First-principles data

DFT-LDA gives trigonal aluminum indium antimonide Al5InSb6 (P31m, #157) (biaxial ε_∥ = +2%, (0001) plane) (remark: doubtful) a mean electronic relative permittivity of 12.65 and a long-wavelength refractive index (mean over directions) of 3.557. PBE+D3(BJ) gives orthorhombic carbon dioxide (CO2) (Ima2, #46) a calculated smallest direct gap of 6.975 eV. r²SCAN predicts that rhombohedral lanthanum yttrium oxide (LaYO3) (R-3c, #167) has a formation energy of -3.78 eV/atom. GGA-PBEsol gives Tc2Al (I4/mmm) (-0.75% uniaxial strain along [001]) a calculated band gap of 0.00 eV.